First-principles data

r²SCAN run on Cs2CrPu3O12 in R-3m, #166 finished: magnetisation μ0M = 0.31 T
r²SCAN+rVV10 run on EuCl3 in P21/m, #11 finished: magnetisation μ0M = 0.71 T